First-principles data

Calculations on the reaction Zr(CH3O)(MeCp)2(CH3)* + H* → Zr(CH3O)(MeCp)(CH3)* + MeCpH* on Si-terminated ZrSi2(021) (axes c < a < b) (MeCpH: 1-methylcyclopentadiene) with r2SCAN+rVV10//rev-vdW-DF2 (remark: the same calculation in rev-vdW-DF2 missed its lab check; the path may rise further; only an estimate, as no saddle converged) yield a reaction barrier referenced to the separately adsorbed reactants of 2.50 eV.
With rev-vdW-DF2, we obtain for the band of the antisymmetric C-H stretch of CH3 bonded to C (the lower in wavenumber of 2 such; 4 modes per cell) at the reacting site after the step Si-H* + Ir(acac)3 → Si-Ir(acac)2* + Hacac on H/Si(100)-(2×1) at 1 ML coverage (one H on each dimerized Si) (cell covering 1.2 square nanometres) (remark: the product may have lower forms) an average length of the stretching bonds of 1.102 angstrom.